compound, system, functional, remark, ¹⁷O NMR quadrupolar coupling parameter C_Q [MHz]
amorphous form of InGaZnO4, "O atom (bonded to 2 In and 2 Zn; 3.58 Å from the defect) at an O vacancy (charge 0; the missing O was bonded to 2 Ga and 2 Zn; nearest metals Ga at 1.4 Å, Zn at 1.6 Å, Zn at 2.3 Å, Ga at 2.4 Å and Zn at 3.5 Å)", HSE06 on r²SCAN geometries, "such values missed their lab check; a learned potential made the glass; the sign means little, as η is near 1", -0.97